With PBEsol, we obtain for Cu substituting for Mn in MnAu (space group Pm-3m) (1 in 16) (remark: not the ground state) a density of states N(E) averaged over approximately EF ± 0.4 eV of 0.610 states/eV per atom, a spin polarisation near the Fermi level of -49.24 %, a cell spin magnetic moment of 61.12 μ_B and a maximum local spin moment of 3.843 μ_B.